Calculated properties

We ran r²SCAN on Ca3CuGa3 (C2/m) and found that its real part of the dielectric function at 633 nm is -7.3 and its ε_2 at 633 nm is 16. We ran r²SCAN on Zr3Co2RhGa3 (#189) and found that its real part of the dielectric function at 633 nm is 14 and its ε_2 at 633 nm is 28. We ran r²SCAN on V4CoIr5 (P4/mmm) and found that its real part of the dielectric function at 633 nm is 4.0 and its ε_2 at 633 nm is 34. We ran r²SCAN on MnIr3Al4 (#47) and found that its real part of the dielectric function at 633 nm is 0.30 and its ε_2 at 633 nm is 14. When V2Ni5Rh2 (#2) is calculated with r²SCAN, the real part of the dielectric function at 633 nm is -9.5 and the ε_2 at 633 nm is 40. We ran r²SCAN on Zr6BAs2 (#189) and found that its real part of the dielectric function at 633 nm is 0.31 and its ε_2 at 633 nm is 26. When ScNi2Cu (I4/mmm) is calculated with r²SCAN, the real part of the dielectric function at 633 nm is -4.5 and the ε_2 at 633 nm is 23. We ran r²SCAN on YIrPO (#129) and found that its real part of the dielectric function at 633 nm is 7.4 and its ε_2 at 633 nm is 6.4.